HfNiAl [P-62m] / r²SCAN / density 9.51 g/cm³ / energy above competing phases -65 meV/atom / cohesive energy 5.57 eV/atom / states at Fermi level 0.33 per eV per atom
Hf₃Sn [I4/mmm] / r²SCAN / density 12.52 g/cm³ / energy above competing phases 16 meV/atom / cohesive energy 5.90 eV/atom / states at Fermi level 0.56 per eV per atom
YScSe₃ [Cmcm] / r²SCAN / density 5.20 g/cm³ / energy above competing phases 23 meV/atom / cohesive energy 5.21 eV/atom
CeHf3N4 [R-3m] / r²SCAN / density 12.12 g/cm³ / energy above competing phases 2 meV/atom / cohesive energy 7.17 eV/atom / states at Fermi level 0.39 per eV per atom
Y₃MgIn₂ [P3̄m1] / r²SCAN / density 5.42 g/cm³ / energy above competing phases 7 meV/atom / cohesive energy 3.65 eV/atom / states at Fermi level 0.53 per eV per atom
La₂PdAs₂ [P6₃/mmc] / r²SCAN / density 6.98 g/cm³ / energy above competing phases 1 meV/atom / cohesive energy 5.11 eV/atom / states at Fermi level 0.12 per eV per atom
BaTaSe3 [P63/mmc] / r2SCAN+rVV10 / density 7.06 g/cm³ / energy above competing phases -8 meV/atom / cohesive energy 5.27 eV/atom / states at Fermi level 0.25 per eV per atom
HfCu₂Al₅ [I4/mmm] / r²SCAN / density 6.13 g/cm³ / energy above competing phases 27 meV/atom / states at Fermi level 0.25 per eV per atom
Cu2CdGeSe2S2 [Pmn21] / r²SCAN / density 5.18 g/cm³ / energy above competing phases 18 meV/atom / cohesive energy 3.42 eV/atom
Li₂Co(CO₃)₂ [P2₁/c] / r2SCAN+U / density 3.01 g/cm³ / energy above competing phases 97 meV/atom
Mg₃Mo₂O₇ [Cc] / r2SCAN+U / density 4.83 g/cm³ / energy above competing phases 86 meV/atom
RbCd₄As₃ [R3̄m] / r2SCAN+rVV10 / density 5.91 g/cm³ / energy above competing phases 6 meV/atom / cohesive energy 2.25 eV/atom / states at Fermi level 0.01 per eV per atom
NaMgBi2 [I4/mmm] / r2SCAN+rVV10 / density 6.44 g/cm³ / energy above competing phases 125 meV/atom / cohesive energy 2.27 eV/atom / states at Fermi level 0.44 per eV per atom
Sc₃ReO [R3̄c] / r²SCAN / density 6.95 g/cm³ / energy above competing phases 116 meV/atom / cohesive energy 5.78 eV/atom / states at Fermi level 0.73 per eV per atom
Sr₇In₃N₂ [Cmmm] / r²SCAN / density 4.55 g/cm³ / energy above competing phases 19 meV/atom / cohesive energy 3.08 eV/atom / states at Fermi level 0.50 per eV per atom
GdMoO4Cl [C2/m] / r2SCAN+U / density 4.70 g/cm³ / energy above competing phases -27 meV/atom
Cu2InAlSe3S [P1] / r²SCAN / density 5.04 g/cm³ / energy above competing phases 25 meV/atom / cohesive energy 3.73 eV/atom
Mg6Rh5Cu [Immm] / r²SCAN / density 6.79 g/cm³ / energy above competing phases -6 meV/atom / cohesive energy 3.89 eV/atom / states at Fermi level 0.39 per eV per atom
Y₃Mg₂Ru [P4/mmm] / optB86b-vdW / density 4.67 g/cm³ / energy above competing phases 18 meV/atom / states at Fermi level 0.74 per eV per atom
TaMoTe₄ [Pmn2₁] / r2SCAN+rVV10 / density 8.36 g/cm³ / energy above competing phases 6 meV/atom / cohesive energy 4.42 eV/atom / states at Fermi level 0.38 per eV per atom
GdZnAsO [P4/nmm] / r²SCAN / density 7.42 g/cm³ / energy above competing phases -59 meV/atom / cohesive energy 4.80 eV/atom
ZrTi₃N₄ [Cmmm] / r²SCAN / density 5.94 g/cm³ / energy above competing phases 53 meV/atom / cohesive energy 6.75 eV/atom / states at Fermi level 0.42 per eV per atom
Sr2ScO3 [Immm] / r²SCAN / density 5.06 g/cm³ / energy above competing phases 211 meV/atom / cohesive energy 5.60 eV/atom / states at Fermi level 0.27 per eV per atom
Sc₂IrZn [Fm3̄m] / r²SCAN / density 8.33 g/cm³ / cohesive energy 4.95 eV/atom / states at Fermi level 0.506 per eV per atom